Calculated properties

We ran PET-OMat-S (machine-learned potential) on InIr2Ta (P4/mmm, No. 123) and found that its volume is 17.0 Å³ per atom. When L12 PdCu3 (Pm-3m) (+0.75% uniaxial strain along [110]) is calculated with EAM (force field), the energy relative to the unstrained cell is 0.167 meV/atom and the uniaxial stress, positive in tension is 0.540 GPa. When ScIn2B2N5 (R3m, No. 160) (on the lattice of In2GaB2N5) is calculated with DFT (r2SCAN) (remark: doubtful), the hole mass (harmonic mean over directions) is 0.649 m_e. We ran TM on Ga4AuPdTi2 (Amm2, No. 38) (on the lattice of Sc2PdAuGa4) and found that its density of states within about 0.2 eV of the Fermi level is 0.703 states/eV per atom.